{"formula": "OH-terminated amorphous HfO₂ (6.7 OH nm⁻²)", "case": "(cyclopentadienyl)tris(dimethylamido)zirconium adsorbed on a full inhibitor layer of (dimethylamino)trimethylsilane (bound by SiMe3(NMe2) + H* → SiC3H9* + C2H7N; 2.5 per nm²), less one molecule per cell,, surface cell area 1.19 nm²", "xc": "transition-state theory on optB88-vdW//r2SCAN+rVV10", "remark": "not checked against measurements; one patch of a glass that a learned potential made; with estimated vibrations", "Arrhenius activation energy of molecular desorption at 250 °C [eV]": 1.33, "log10 of the molecular desorption rate constant in s⁻¹ at 150 °C": 3.2, "log10 of the molecular desorption rate constant in s⁻¹ at 250 °C": 6.2, "log10 of the molecular desorption rate constant in s⁻¹ at 350 °C": 8.3}